Q: What does r2SCAN meta-GGA give for a Zn atom (bonded to 3 O; 3.14 Å from the defect) at an O vacancy (charge +2; the missing O was bonded to 2 Ga and 1 Zn; nearest metals Zn at 2.8 Å, Ga at 3.0 Å, Ga at 3.1 Å, Ga at 3.1 Å and Zn at 3.1 Å) in underdense amorphous InGaZnO₄ of density 5.24 g/cm³ (remark: such values missed their lab check; a learned potential made the glass; includes a lasting rearrangement of the glass)?
A: The C_Q (e²qQ/h) of ⁶⁷Zn is 44.8 MHz and the η (EFG) is 0.51.